[PBEsol] cubic Al (Fm-3m, no. 225), In randomly substituted for Al, 5.8 per 100 lattice sites: typical In–In NN distance = 3.63 Å, typical separation of In from its nearest Al neighbour = 2.90 Å, typical Al–Al NN distance = 2.80 Å